Simulation summary

* In1 Mg1 Ni1(010) (Pnma), 6.4 Å thick film: HSE06 (remark: doubtful: it includes the strain energy of another functional's geometry) surface energy σ 1.01 J/m2
* MgCdSSe (Cm), (010) surface, 10.4 Å film: HISS (remark: doubtful: it includes the strain energy of another functional's geometry) surface energy σ 0.44 J/m2
* Hf1 N1 W1(11-20) (P3m1), 7.8 Å thick film: HSE12s+SOC (remark: doubtful: it includes the strain energy of another functional's geometry) surface energy σ 2.45 J/m2
* Ag1 Co3(11-20) (P-6m2), 7.7 Å thick film: EAM (force field) surface energy σ 1.59 J/m2
* Al1 La1 O6 W1(11-20) (P312), 5.1 Å thick film: PBEsol surface energy σ 0.93 J/m2
* In1 N1 Sc2(10-10) (P6$_{3}$/mmc), 11.2 Å thick film: PET-MAD-S 1.6 (machine-learned potential) surface energy σ 1.73 J/m2
* Ca3 Mg4(0001) (P6$_{3}$/m), 8.2 Å thick film: HSE06 (remark: doubtful: it includes the strain energy of another functional's geometry) surface energy σ 0.54 J/m2
* MgSO$_{4}$ (magnesium sulfate) (I-4), (100) slab, 10.4 Å thick film: PET-OMAD-S (machine-learned potential) surface energy σ 0.41 J/m2
* Ir1 La1 P1 Rh1 Sn1(100) (P4/nmm), 4.1 Å thick film: PET-OMat-S (machine-learned potential) surface energy σ 0.90 J/m2
* HfNb2Sb (Cmcm), (001) surface, 7.1 Å film: AM05 (remark: doubtful: it includes the strain energy of another functional's geometry) surface energy σ 2.07 J/m2
* TaMo6 (I4/mmm), (100) surface, 7.9 Å film: SevenNet-0 (machine-learned potential) surface energy σ 3.05 J/m2
* Al2 Cu2 Ni1(010) (Cm), 7.1 Å thick film: r2SCAN surface energy σ 1.90 J/m2
* Cu1 Sr1(11-20) (R-3m), 8.5 Å thick film: PET-MAD-S 1.6 (machine-learned potential) surface energy σ 0.68 J/m2
* Hf2 N4 Zr3(10-10) (P-3m1), 11.1 Å thick film: HISS (remark: doubtful: it includes the strain energy of another functional's geometry) surface energy σ 2.65 J/m2
* Cd3 S3 Te1 Zn1(010) (Cm), 8.3 Å thick film: PBEsol surface energy σ 0.25 J/m2
* Cl2 Hg1 O2 Pb2(110) (C2/m), 3.7 Å thick film: r2SCAN surface energy σ 0.26 J/m2
* Al (aluminum) (I4/mmm), (110) slab, 10.0 Å thick film: AM05 (remark: doubtful: it includes the strain energy of another functional's geometry) surface energy σ 1.18 J/m2 [experiment: Al (fcc, Fm-3m): mean surface energy = 1.169 J/m² (polycrystal, ultrasonic measurement)]
* Ca1 Sc1 Se2(110) (P4/mmm), 5.6 Å thick film: PBEsol surface energy σ 0.45 J/m2
* Al1 Ga1 N5 Sc3(010) (Imm2), 8.8 Å thick film: HSE06 surface energy σ 1.08 J/m2
* Pb1 Te2(001) (Pa-3), 7.6 Å thick film: HSEsol (remark: doubtful: it includes the strain energy of another functional's geometry) surface energy σ 0.14 J/m2
* Ge3 Se2 Sn2 Te3(11-20) (R3m), 6.3 Å thick film: rMS-RPBEl (remark: doubtful: it includes the strain energy of another functional's geometry) surface energy σ 0.24 J/m2
* Ca1 Cl2 Cs2 I2(100) (I4/mmm), 10.8 Å thick film: PET-OMat-S (machine-learned potential) surface energy σ 0.15 J/m2
* Pt1 Sc1 Sn1(11-20) (P6$_{3}$mc), 9.0 Å thick film: HSE12 (remark: doubtful: it includes the strain energy of another functional's geometry) surface energy σ 1.47 J/m2
* As1 Sc2(101) (P4/nmm), 13.9 Å thick film: r2SCAN surface energy σ 1.66 J/m2